Computed values

Within LDA, CdHgI4 (P-4m2) is found to have an elastic modulus C13 of 13.36 GPa, an elastic modulus C33 of 18.51 GPa and an elastic modulus C44 of 8.55 GPa.
Within rev-vdW-DF2, WCrSe4 (P-6m2) is found to have an elastic modulus C13 of 11.90 GPa, an elastic modulus C33 of 48.23 GPa and an elastic modulus C44 of 16.79 GPa.
Within LDA, Al3PAs2 (No. 156) is found to have an elastic modulus C13 of 42.39 GPa, an elastic modulus C33 of 154.7 GPa and an elastic modulus C44 of 37.60 GPa.
Within PBE, Cd3ZnBe2SSe5 (No. 156) is found to have an elastic modulus C13 of 35.37 GPa, an elastic modulus C33 of 122.6 GPa, an elastic modulus C44 of 17.69 GPa, a ν_H of 0.327, a longitudinal sound velocity v_l (polycrystalline) of 4.045 km/s and a polycrystalline transverse sound velocity of 2.053 km/s.
NiRu intermetallic (No. 123) was studied in PBEsol, where its elastic modulus C13 equals 228.3 GPa, its elastic modulus C33 equals 369.9 GPa, its elastic modulus C44 equals 195.8 GPa, its ν_H equals 0.300, its longitudinal sound velocity v_l (polycrystalline) equals 6.446 km/s and its polycrystalline transverse sound velocity equals 3.446 km/s.
Within PBEsol, L10 PtPd is found to have an elastic modulus C13 of 215.9 GPa, an elastic modulus C33 of 307.1 GPa, an elastic modulus C44 of 88.94 GPa, a ν_H of 0.370, a longitudinal sound velocity v_l (polycrystalline) of 4.496 km/s and a polycrystalline transverse sound velocity of 2.041 km/s.
Within PBE, ScInN2 (R-3m) is found to have an elastic modulus C13 of 88.07 GPa, an elastic modulus C33 of 338.1 GPa and an elastic modulus C44 of 73.32 GPa.
Within r2SCAN, the cesium potassium cadmium selenide CsKCdSe2 (No. 115) is found to have an elastic modulus C13 of 19.03 GPa, an elastic modulus C33 of 49.19 GPa, an elastic modulus C44 of 5.62 GPa, a ν_H of 0.357, a longitudinal sound velocity v_l (polycrystalline) of 3.000 km/s and a polycrystalline transverse sound velocity of 1.413 km/s.
MgCaSeTe (No. 160) was studied in revPBE+D3(BJ), where its elastic modulus C13 equals 34.97 GPa, its elastic modulus C33 equals 90.80 GPa and its elastic modulus C44 equals 41.90 GPa.
GeSb2O6 (No. 162) was studied in LDA, where its elastic modulus C13 equals 69.57 GPa, its elastic modulus C33 equals 109.3 GPa, its elastic modulus C44 equals 43.73 GPa, its ν_H equals 0.311, its longitudinal sound velocity v_l (polycrystalline) equals 5.530 km/s and its polycrystalline transverse sound velocity equals 2.894 km/s.
W2SiC (P4/mmm) (on the lattice of Ta2SiC) was studied in PBE, where its elastic modulus C13 equals 96.11 GPa, its elastic modulus C33 equals 358.0 GPa, its elastic modulus C44 equals 34.44 GPa, its ν_H equals 0.350, its longitudinal sound velocity v_l (polycrystalline) equals 4.659 km/s and its polycrystalline transverse sound velocity equals 2.236 km/s.
Within PBE+D3(BJ), MoWS2Se2 (No. 187) is found to have an elastic modulus C13 of 12.09 GPa, an elastic modulus C33 of 68.07 GPa and an elastic modulus C44 of 22.74 GPa.
the potassium bismuth oxide KBiO2 (No. 166) was studied in PBE+D3(BJ), where its elastic modulus C13 equals 41.00 GPa, its elastic modulus C33 equals 108.3 GPa, its elastic modulus C44 equals 35.73 GPa, its ν_H equals 0.263, its longitudinal sound velocity v_l (polycrystalline) equals 4.361 km/s and its polycrystalline transverse sound velocity equals 2.473 km/s.
Within PBEsol, Mg2Cd3S4Te (I-4m2) is found to have an elastic modulus C13 of 48.44 GPa, an elastic modulus C33 of 59.15 GPa, an elastic modulus C44 of 23.09 GPa, a ν_H of 0.365, a longitudinal sound velocity v_l (polycrystalline) of 4.280 km/s and a polycrystalline transverse sound velocity of 1.976 km/s.
the lutetium aluminum phosphide LuAlP2 (No. 156) was studied in PBEsol, where its elastic modulus C13 equals 55.96 GPa, its elastic modulus C33 equals 106.2 GPa, its elastic modulus C44 equals 3.88 GPa and its ν_H equals 0.422.
MoSeTe (P-6m2) was studied in PBE+D3(BJ), where its elastic modulus C13 equals 15.05 GPa, its elastic modulus C33 equals 69.36 GPa, its elastic modulus C44 equals 27.01 GPa and its ν_H equals 0.189.